Computed values

formula & system & theory & remark & result \\
\hline
Zn on Si's site near the interface of amorphous SiO2 on amorphous InGaZnO4 (model 2) & 1.9 Å into the amorphous SiO2 from interface 2, at a site bonded to 4 O & HSE06 hybrid DFT & one site in one model; a metastable level; includes a wider rearrangement of the stack; involves a charge at which the stack's own anions bond to each other; this method missed its lab check & ε(0/-1) − E$_{VBM}$, a-InGaZnO$_{4}$ 1.93 eV; E$_{CBM}$(a-InGaZnO$_{4}$) − ε(0/-1) 0.69 eV; ε(0/-1) − E$_{VBM}$, a-SiO$_{2}$ 2.76 eV; E$_{CBM}$(a-SiO$_{2}$) − ε(0/-1) 4.71 eV \\
interstitial O near the a-Al$_{2}$O$_{3}$/a-InGaZnO$_{4}$ interface & 4.1 Å into the amorphous InGaZnO4 from interface 2, bonded to 1 Ga + 1 O + 1 Zn at charge 0, bonded to 1 Al + 2 In + 1 Zn at charge -2 & r2SCAN meta-GGA & one site in one model; includes a wider rearrangement of the stack; not converged with the cell's size; its depth differs with its charge; the same calculation in HSE06 missed its lab check & ε(0/-2) − E$_{VBM}$, a-InGaZnO$_{4}$ 0.53 eV \\
Al on Ga's site with added F near the interface of amorphous HfO2 on amorphous InGaZnO4 & 1.0 Å into the amorphous InGaZnO4 from interface 1 & r2SCAN meta-GGA & one site in one model; the glass itself may hold the carrier; the passivant doesn't stay bonded at the defect; includes a wider rearrangement of the stack; involves a charge at which the stack's own anions bond to each other; the same calculation in HSE06 missed its lab check & ε(+1/-1) − E$_{VBM}$, a-InGaZnO$_{4}$ 1.09 eV \\